## gas-phase protolysis Cu(acac)2 + (CH3)3CNH2 → Cu((CH3)3CNH)(acac) + Hacac, Hacac: acetylacetone (enol), acac: acetylacetonate
collision-limit rate theory on ωB97M-V//ωB97X-D3(BJ) results
remark: this method missed its lab check on rates; no saddle was found, and the real rate may be far lower
log10 of an upper bound on the reaction probability per collision (100 °C, high-pressure limit): -12.3
log10 of an upper bound on the reaction probability per collision (200 °C, high-pressure limit): -9.5
log10 of an upper bound on the reaction probability per collision (300 °C, high-pressure limit): -7.6
log10 of an upper bound on the reaction probability per collision (400 °C, high-pressure limit): -6.4